Simulation summary

| Formula | Symmetry | Case | Theory | Result |
|---|---|---|---|---|
| ZnTe | F4̄3m, no. 216 | interstitial fluorine (Fᵢ) | r2SCAN+rVV10 | dNN(F–Zn) at q = +1 2.01 Å |
| wurtzite ZnO | P63mc | F on O's site | DD-RSH-CAM | dNN(F–Zn) at q = +1 2.14 Å; F off-site displacement, q = +1 0.01 Å |